{"compound": "ordered Hf₀.₅Ti₀.₅GeO₄", "space_group": "P1̄", "method": "MACE-MPA-0+D3(BJ) (machine-learned potential)", "ΔH_mix relative to TiGeO₄ (P21/c) and HfGeO₄ (P21/c) [meV/atom]": 3.569}